DFT results

formula & space group & method & result \\
\hline
TlMnO4 & Pnma & DFT (r2SCAN) & magnetic moment 0.00 μB per atom \\
Mg2MnN3 & Cmc21 & DFT (r2SCAN) & magnetic moment 0.00 μB per atom \\
Co2F5 & C2/c & r²SCAN+U & calculated least direct gap 1.49 eV \\
Mn2(CN2)S & P-6m2 & DFT (r2SCAN) & magnetic moment 0.00 μB per atom \\
Rb2FeCl4 & I4/mmm & r²SCAN+U+rVV10 & largest atomic moment 3.59 μB; magnetisation 0.00 T; lead of parallel spins over the best other order -43 meV per magnetic atom \\
Cs2LiMn(CN)6 & Fm-3m & DFT (r2SCAN) & density 2.68 g/cm³; energy above competing phases 161 meV/atom; cohesive energy 5.25 eV/atom \\
Ni5Be4B & P4/mmm & DFT (r2SCAN) & volume 8.5 Å³ per atom \\
EuNb2B6 & P6/mmm & DFT (r2SCAN) & formation energy -0.67 eV per atom \\